DFT results

Mg4La2IrCu (Amm2), neutral Mg vacancy (next to 2 Cu, 1 Ir, 5 La and 4 Mg), 24-atom cell by r²SCAN -> average outward breathing displacement of the defect's nearest neighbours -0.007 Å, largest host-atom relaxation distance 0.125 Å